formula; symmetry; case; method; remark; result
MoS2; P6_3/mmc; cleavage fracture on (0001) planes, 2H-type stacking; r²SCAN+rVV10; "this method missed its lab check; leaves out plastic flow and lattice trapping"; Griffith critical stress intensity factor K_Ic 0.138 MPa m^0.5
Al; Fm-3m; cleavage on the (110) plane; DFT-r2SCAN; "this method missed its lab check; leaves out plastic flow and lattice trapping"; "minimum Griffith mode-I fracture toughness over crack-front directions 0.53 MPa m^0.5; highest mode-I Griffith critical stress intensity KG among all crack-front directions 0.54 MPa m^0.5"
Ag; Fm-3m; cleavage fracture on (100) planes; DFT-r2SCAN; "this method missed its lab check; leaves out plastic flow and lattice trapping"; "minimum Griffith mode-I fracture toughness over crack-front directions 0.397 MPa m^0.5; highest mode-I Griffith critical stress intensity KG among all crack-front directions 0.422 MPa m^0.5"
NiSi2; Fm-3m; cleavage fracture on (110) planes, C1 (fluorite) crystal structure; DFT-r2SCAN; "this method missed its lab check; leaves out plastic flow and lattice trapping"; "minimum Griffith mode-I fracture toughness over crack-front directions 0.64 MPa m^0.5; highest mode-I Griffith critical stress intensity KG among all crack-front directions 0.73 MPa m^0.5"
CoSi2; Fm-3m; cleavage fracture on (110) planes, C1 (fluorite) crystal structure; DFT-r2SCAN; "this method missed its lab check; leaves out plastic flow and lattice trapping"; "minimum Griffith mode-I fracture toughness over crack-front directions 0.92 MPa m^0.5; highest mode-I Griffith critical stress intensity KG among all crack-front directions 0.99 MPa m^0.5"
Ga2O3; C2/m; cleavage fracture on (-111) planes, monoclinic β-gallia structure, cell with a > c > b and β = 104°; DFT-r2SCAN; "this method missed its lab check; leaves out plastic flow and lattice trapping"; "minimum Griffith mode-I fracture toughness over crack-front directions 0.83 MPa m^0.5; highest mode-I Griffith critical stress intensity KG among all crack-front directions 0.87 MPa m^0.5"